Calculated properties

When interstitial H near the interface of Al2O3 on In0.5Ga0.5As(110) (0.3 Å into the amorphous Al2O3 from interface 2, the lower (110) face of In0.5Ga0.5As against Al2O3, bonded to 1 As at charge +1, bonded to 1 As at charge -1) is calculated with hybrid DFT (HSE06) (remark: one site in one model; one charge is only metastable; this method missed its lab check), the (+1/0) charge transition level above the VBM of In0.5Ga0.5As is 0.63 eV, the E_CBM(In0.5Ga0.5As) − ε(+1/0) is -0.11 eV, the Et − Ev (+1/0), a-Al2O3 is 3.92 eV and the trap depth below the conduction band of amorphous Al2O3, +1/0 transition is 1.51 eV.